Simulation summary

ωB97M-V/SMD//B3LYP-D4 predicts that the first intermediate in the aqueous oxidation of the Si-Si bond of Si(OH)3-Si(SiH3)3 (a cluster model of silicon) by peracetic acid (3 further explicit waters, etchant at 1 mol/L, multistep oxidation; at this point: adduct) has a Wiberg bond order between the central Si and the leaving Si of 0.79, an IAO net charge q(Si) of the central atom of 1.56 e and an IAO charge on the leaving Si of -0.26 e.

r2SCAN+rVV10 gives a regular Hf–O bond near the HfO₂/GaN(0001) interface (1.4 Å into the amorphous HfO2 from interface 1, the Ga face, (0001), of GaN against HfO2, total charge 0, reaction: among the atoms of Hf-O + H2, a step that breaks H-H and forms O-H, Hf-H and Hf-H) (remark: one path at one site in one model; not checked against measurements) a ΔE = E_final − E_initial of -0.03 eV.

r2SCAN+rVV10 predicts that the reaction GeH3SiH3(g) + H* → GeH3* + SiH4(g) (exchange with a surface group; the molecule's Ge atom gives one of its own H atoms to the leaving group, and takes the surface's) at a surface Ge atom on H-terminated Ge(001)-(2×1) (2.56 nm² surface cell) has a ΔE_ZPE of adsorption, prior to reaction of 0.03 eV and a zero-point energy correction to the reaction energy from the separated reactants to the separated products of -0.01 eV.

TASK predicts that interstitial O near the interface of amorphous Al2O3 on amorphous In3GaZn2O8 (1.5 Å into the amorphous Al2O3 from interface 2, bonded to 2 O at charge +2, bonded to 2 Al + 1 Ga at charge -2) (remark: one site in one model; shallow levels aren't counted; the defect moves or rebonds away from this site; its depth differs with its charge) has a stable charge state at the VBM of amorphous In₃GaZn₂O₈ of 1 e and a most stable charge state when EF lies at the CBM of a-In₃GaZn₂O₈ of -2 e.

ωB97X-D3(BJ) gives gaseous WOCl4(py)⁺ (doublet, cation of: tetrachlorooxo(pyridine)tungsten) an O Hirshfeld spin population of 0.00, a lowest Hirshfeld spin population on a single Cl atom of 0.00, a most positive spin population of an individual chlorine atom from Hirshfeld analysis of 0.61 and a Hirshfeld spin population on the pyridine ligand of 0.00.

r2SCAN predicts that an In atom (bonded to 5 O; to 6 O without the defect; 3.92 Å from the defect) at an O vacancy holding one H (charge -1; as H on metal; the missing O was bonded to 4 In; nearest metals In at 1.9 Å, In at 2.0 Å, In at 2.3 Å, In at 2.9 Å and Zn at 3.7 Å) in a-In-Zn-O (cation ratio In:Zn = 5:1) (remark: not checked against measurements; a learned potential made the glass; it may ionize in a larger cell; metals trap two of the electrons, and in HSE06 such forms are almost never as stable as charge +1; without the cell's charged background, about 0.2 eV higher per unit of positive charge; with the core hole its sign may differ) has an initial-state In 1s core-level binding energy shift relative to the In average in the defect-free film of 0.05 eV and an initial-state In 1s core-level binding energy shift relative to the same atom in the defect-free structure of 0.11 eV.

DD-PBE0 on HSE06 geometries gives the aluminum–gallium complex (Al_Ge–Ga_Ge) in rutile GeO₂ in P4₂/mnm, tetragonal (charge -1, spin 1/2, about Cs symmetry, nucleus: Al with 6 O at 1.84 to 1.98 Å, part of the defect, 1.98 Å from the atom with the most spin) a ²⁷Al nuclear quadrupole coupling constant (NQCC) of -4.29 MHz and a net unpaired spin inside the atomic Voronoi polyhedron of -0.007 electrons.

r2SCAN-D4 on a saddle from the learned potential OrbMol-v2 predicts that gas-phase abstraction from GeH₄ by atomic bromine to form GeH₃ and HBr (remark: not checked against measurements; DFT didn't confirm this saddle) has a doublet transition-state energy without ZPE, relative to the free reactants of -44.1 kJ mol⁻¹.